Calculated properties

compound  system  theory  remark  result
α-Al₂O₃(0001), hydroxylated, 15.3 bridging OH groups/nm²  reaction O-H* + MgCp2 → O-Mg(C5H5)* + CpH (first ligand exchange), 1.37 nm² surface cell  RPBE//r2SCAN+rVV10  not checked against measurements  reactant adsorption energy (negative if bound) 0.43 eV; reaction energy ΔE, separated reactants → separated products 0.09 eV; energy of the separated products relative to the separated reactants, at the best site found -0.65 eV; energy of the adsorbed products relative to the separated reactants, before desorption 0.32 eV; E_des (product) -0.24 eV
H_i in a-In-Zn-O (In:Zn = 1:5)  150-atom supercell, sample 1  HSE06 (relaxed in HSE06) + transition-state theory with r2SCAN prefactors  a learned potential made the glass; the activation energy is too high, to judge by measurements  base-10 logarithm of the defect diffusivity in cm²/s at 100 °C in the +1 charge state -17.9; base-10 logarithm of the defect diffusivity in cm²/s at 200 °C in the +1 charge state -14.3; base-10 logarithm of the defect diffusivity in cm²/s at 300 °C in the +1 charge state -11.9; base-10 logarithm of the defect diffusivity in cm²/s at 400 °C in the +1 charge state -10.3
CCHCHCHCCH₂CH₂CHO* + O* → CCHCHCHCCH₂CH₂CO* + OH* step on the (111) surface of Rh  -  r2SCAN+rVV10//rev-vdW-DF2  the same calculation in rev-vdW-DF2 missed its lab check; the slab's lower magnetic state isn't used  activation barrier with respect to the separately adsorbed reactants 1.12 eV
reaction NiCp2* → Ni(cyclo[CCHCHCHCH])(Cp)* + H* on Ni/Si-terminated NiSi(111) precovered with 1.3 (Cp) per nm²  surface cell area 1.54 nm²  harmonic transition-state theory on RPBE//rev-vdW-DF2  any barrier to entering the layer is left out; may be too fast, as any rise to the separated fragments isn't counted  log₁₀ of the reaction probability per gas-surface collision at 300 °C, without blocking by the layer -9.7